[HSE06 on r²SCAN geometries] a-In–Ga–Zn–O with cation ratio In:Ga:Zn = 2:1:1, In atom (bonded to 5 O; to 6 O without the defect; 2.31 Å from the defect) at an O vacancy (charge 0; the missing O was bonded to 3 In; nearest metals In at 1.7 Å, In at 1.9 Å, In at 2.3 Å, In at 3.1 Å and Ga at 3.3 Å) (remark: such values missed their lab check, which had only other elements; a learned potential made the glass): quadrupole coupling constant C_Q of ¹¹⁵In = 188 MHz
[LAK on r²SCAN geometries] a-In–Ga–Zn–O with cation ratio In:Ga:Zn = 10:1:1, In atom (bonded to 5 O; 3.47 Å from the defect) (the lower in coupling of 2 such) at interstitial H (charge -1; as a hydroxyl; nearest metals Zn at 2.5 Å, In at 2.6 Å, In at 2.6 Å, In at 3.0 Å and In at 3.3 Å) (remark: such values missed their lab check, which had only other elements; a learned potential made the glass; it may ionize in a larger cell; metals trap two of the electrons, and in HSE06 such forms are almost never as stable as charge +1; the sign means little, as η is near 1): quadrupole coupling constant C_Q of ¹¹⁵In = -239 MHz
[r²SCAN] a-In–Ga–Zn–O with cation ratio In:Ga:Zn = 5:1:3, In atom (bonded to 5 O; to 6 O without the defect; 3.88 Å from the defect) at an O vacancy holding two H (charge 0; as two H on metals; the missing O was bonded to 3 In and 1 Zn; nearest metals In at 1.9 Å, In at 2.5 Å, In at 2.5 Å, Zn at 2.6 Å and In at 3.6 Å) (remark: such values missed their lab check, which had only other elements; a learned potential made the glass): quadrupole coupling constant C_Q of ¹¹⁵In = -323 MHz, quadrupole asymmetry parameter η = 0.24
[r²SCAN] a-In–Ga–Zn–O with cation ratio In:Ga:Zn = 1:2:1, In atom (bonded to 5 O; to 6 O without the defect; 3.68 Å from the defect) at an O vacancy holding one H (charge -1; as H on metal; the missing O was bonded to 3 In and 1 Ga; nearest metals Ga at 2.3 Å, In at 2.3 Å, In at 2.4 Å, In at 2.5 Å and Zn at 3.1 Å) (remark: such values missed their lab check, which had only other elements; a learned potential made the glass; it may ionize in a larger cell; metals trap two of the electrons, and in HSE06 such forms are almost never as stable as charge +1; includes a lasting rearrangement of the glass): quadrupole coupling constant C_Q of ¹¹⁵In = -182 MHz, quadrupole asymmetry parameter η = 0.80
[LAK on r²SCAN geometries] amorphous In-Ga-Zn oxide (In:Ga:Zn = 4:2:3), In atom (bonded to 4 O and 1 H; to 5 O without the defect; 2.05 Å from the defect) at an O vacancy holding one H (charge +1; as H on metal; the missing O was bonded to 2 In and 2 Zn; nearest metals Zn at 1.8 Å, Zn at 1.9 Å, In at 2.0 Å, In at 2.6 Å and In at 3.7 Å) (remark: such values missed their lab check, which had only other elements; a learned potential made the glass; the sign means little, as η is near 1): quadrupole coupling constant C_Q of ¹¹⁵In = -331 MHz
[HSE06 on r²SCAN geometries] InGaZnO4 (amorphous, low density, 4.75 g/cm³), In atom (bonded to 5 O at 2.05 to 2.22 Å), pristine, quenched model 4 (remark: such values missed their lab check, which had only other elements; a learned potential made the glass; the sign means little, as η is near 1): quadrupole coupling constant C_Q of ¹¹⁵In = 98 MHz
[r²SCAN] In-Zn-O in the amorphous phase (In:Zn at. ratio 1:1), In atom (bonded to 5 O; 2.18 Å from the defect) at an O vacancy (charge +2; the missing O was bonded to 3 In and 1 Zn; nearest metals Zn at 2.1 Å, In at 2.2 Å, In at 2.5 Å, In at 2.7 Å and Zn at 3.4 Å) (remark: such values missed their lab check, which had only other elements; a learned potential made the glass): quadrupole coupling constant C_Q of ¹¹⁵In = 305 MHz, quadrupole asymmetry parameter η = 0.26
[HSE06 on r²SCAN geometries] In-Ga-O in the amorphous phase (In:Ga at. ratio 1:1), In atom (bonded to 6 O at 2.05 to 2.25 Å), pristine, quenched model 1 (remark: such values missed their lab check, which had only other elements; a learned potential made the glass): quadrupole coupling constant C_Q of ¹¹⁵In = -266 MHz